{"formula": "MgO4Sn3", "sg": "P-1", "xc": "PBEsol", "CBM effective mass [m0]": 0.46}
{"formula": "ordered SnS1.25Se0.75", "sg": "Cm", "xc": "PBE+D3(BJ)", "remark": "doubtful", "CBM effective mass [m0]": 0.33}
{"formula": "HfZrCl8", "sg": "P2", "xc": "PBE+D3(BJ)", "remark": "doubtful", "CBM effective mass [m0]": 6.03}
{"formula": "Al2N6Sc3Y", "sg": "Pm", "xc": "mBJ", "CBM effective mass [m0]": 0.55}
{"formula": "AlC2V", "sg": "P63mc", "xc": "revPBE", "CBM effective mass [m0]": 0.61}
{"formula": "Ge3STe2", "sg": "Cm", "xc": "GLLB-SC", "remark": "doubtful", "CBM effective mass [m0]": 0.18}
{"formula": "GeHfO8SiSn", "sg": "P2", "xc": "r²SCAN", "CBM effective mass [m0]": 0.34}
{"formula": "Al5As2GaPSb3", "sg": "Pm", "xc": "LDA", "CBM effective mass [m0]": 0.18}
{"formula": "ordered ZrSe1.5S1.5", "sg": "Pm", "xc": "PBE+D3(BJ)", "remark": "doubtful: the gap is so narrow that the bands may be inverted", "CBM effective mass [m0]": 0.42}
{"formula": "Ga3O6Sc", "sg": "R-3", "xc": "r²SCAN", "CBM effective mass [m0]": 0.36}
{"formula": "ordered Ga0.6Al0.4P0.2As0.8", "sg": "Cm", "xc": "PBE", "CBM effective mass [m0]": 0.07}
{"formula": "ordered HfS0.5Se1.5", "sg": "Pm", "case": "isolated sheet, 1 layer", "xc": "LDA", "CBM effective mass [m0]": 0.32}
{"formula": "InGaAl6B4As12", "sg": "P1", "xc": "PBE", "CBM effective mass [m0]": 0.12}
{"formula": "Mg2GeSiN4", "sg": "Pc", "xc": "LDA", "CBM effective mass [m0]": 0.30}
{"formula": "BiSb3Se4Te2", "sg": "Pm", "case": "isolated sheet, 1 layer", "xc": "PBE+D3(BJ)", "CBM effective mass [m0]": 0.10}
{"formula": "rhombohedral perovskite lanthanum aluminate", "xc": "PBEsol", "CBM effective mass [m0]": 0.79}